r²SCAN+rVV10 gives BiCu3SnS4 in P3 a ΔEf of -0.35 eV atom⁻¹.
r2SCAN meta-GGA gives Cu8Si25 in P-3m1 (no spin) a ΔEf of 0.04 eV atom⁻¹.
r2SCAN meta-GGA predicts that BaGe2O4 in P212121, #19 has a ΔEf of -2.13 eV atom⁻¹.
r2SCAN meta-GGA gives BLaNi in I41/acd, #142 a ΔEf of -0.41 eV atom⁻¹.
r2SCAN meta-GGA gives Al2Se4Zn in Fd-3m, #227 a ΔEf of -0.95 eV atom⁻¹.
r2SCAN meta-GGA gives BaMo2O6 in P-1 a ΔEf of -2.48 eV atom⁻¹.
r2SCAN meta-GGA gives CaCr2S4 in Pnma, #62 a ΔEf of -1.46 eV atom⁻¹.
r²SCAN+rVV10 gives STe2 in P21, #4 a ΔEf of 0.02 eV atom⁻¹.